## SnCdSe₂ (P4/mmm)
PET-OMAD-S (machine-learned potential) results
bulk modulus: 61 GPa